AgZn₂GaTe₄ (space group I4̄2m) was studied in SevenNet-0 (machine-learned potential), where its arithmetic mean of the Voigt and Reuss shear moduli equals 12.72 GPa, its polycrystalline Young's modulus (Hill) equals 34.45 GPa, its c11 equals 51.34 GPa, its c12 equals 34.21 GPa, its c13 equals 33.73 GPa and its c33 equals 48.60 GPa.